| Formula | Space group | Theory | Result |
|---|---|---|---|
| cubic Lu3Au3Sb4 | I-43d, no. 220 | PBEsol, quasi-harmonic to first order | direction-averaged linear CTE at room temperature from PBEsol 13.2 ppm/K; average linear thermal expansion coefficient from 300 to 1000 K calculated with PBEsol 13.4 ppm/K; GGA-PBEsol mean Grüneisen coefficient at room temperature 2.06; PBEsol thermal pressure coefficient at room temperature 3.63 MPa/K |
| tetragonal ordered Ba0.5Ca0.5LaOF3 | P4mm, no. 99 | PBEsol, quasi-harmonic to first order | direction-averaged linear CTE at room temperature from PBEsol 18.2 ppm/K; GGA-PBEsol mean Grüneisen coefficient at room temperature 2.10; PBEsol thermal pressure coefficient at room temperature 4.85 MPa/K; PBEsol linear CTE along a at room temperature 19.1 ppm/K; αb (300 K, PBEsol) 19.1 ppm/K; CTE ∥ c at room temperature (PBEsol) 16.4 ppm/K |
| tetragonal ordered Ba0.5Sr0.5F2 | P4/mmm, no. 123 | PBEsol, quasi-harmonic to first order | direction-averaged linear CTE at room temperature from PBEsol 20.7 ppm/K; GGA-PBEsol mean Grüneisen coefficient at room temperature 1.84; PBEsol thermal pressure coefficient at room temperature 3.98 MPa/K |
| tetragonal La3Si6N11 | P4bm, no. 100 | PBEsol, quasi-harmonic to first order | direction-averaged linear CTE at room temperature from PBEsol 3.3 ppm/K; average linear thermal expansion coefficient from 300 to 1000 K calculated with PBEsol 4.6 ppm/K; GGA-PBEsol mean Grüneisen coefficient at room temperature 0.70; PBEsol thermal pressure coefficient at room temperature 1.48 MPa/K; PBEsol linear CTE along a at room temperature 4 ppm/K; αb (300 K, PBEsol) 4 ppm/K |